ordered In0.75Al1.25O3(100) (space group #230) (half a layer of InAl termination above 2 O, from the bulk band edges) was studied in DFT (r2SCAN), where its CBM depth below vacuum equals 4.29 eV.
K2NiF4-type Sr2MnO4(110) (half a layer of O termination above Sr2MnO2, from the bulk band edges) was studied in r²SCAN+U, where its CBM depth below vacuum equals 4.62 eV.
Ho2O3(110) (space group #206) (Ho termination above Ho3O6, from the bulk band edges) was studied in DFT (r2SCAN) (remark: 4f levels left out), where its CBM depth below vacuum equals 0.65 eV.
Within DFT (r2SCAN), ordered CuIn0.5Ga0.5S2(110) (space group #82) (S termination above CuGa, from the bulk band edges) is found to have a CBM depth below vacuum of 4.53 eV.
Within hybrid DFT (HSE06), the (101) surface of TiGeO4 (space group I-4m2) (ending in O over Ti, from the bulk band edges) is found to have a CBM depth below vacuum of 4.11 eV.
Within r²SCAN+rVV10, TeSe2(111) (space group #12) (half a layer of TeSe2 termination above TeSe2, from the bulk band edges) is found to have a CBM depth below vacuum of 4.21 eV.
Within DFT (r2SCAN), ordered Mg0.75Zn0.25O(01-18) (space group #166) (Mg3ZnO4 termination above Mg3ZnO4, from the bulk band edges) is found to have a CBM depth below vacuum of 1.14 eV.
tetragonal YOF(100) (YOF termination above YOF, from the bulk band edges) was studied in DFT (r2SCAN), where its CBM depth below vacuum equals 0.11 eV.
Within hybrid DFT (HSE06), ordered In0.875Al0.125As(110) (space group #216) (As termination above In4As2, from the bulk band edges) is found to have a CBM depth below vacuum of 4.56 eV.
B-type Y2O3(100) (O termination above Y, from the bulk band edges) was studied in hybrid DFT (HSE06), where its CBM depth below vacuum equals 0.63 eV. Measurements on Y2O3 (Ia-3) find an electron affinity of 1.84 eV.
Within hybrid DFT (HSE06), TiBr2(10-11) (space group #164) (Br termination above Ti, from the bulk band edges) is found to have a CBM depth below vacuum of 3.36 eV.
The (001) surface of Ba3SrMo4O16 (space group P1) (ending in Ba over O, from the bulk band edges) was studied in hybrid DFT (HSE06), where its CBM depth below vacuum equals 1.07 eV.